AlSc₂YN₄ in P1, #1 (58% unlike-species pairs, P1 ordering) was studied in PBE (remark: doubtful: it includes the strain energy of another functional's geometry), where its relative energy vs. the Cm ordering with 54% heteroatomic pairs equals 24.95 meV/atom.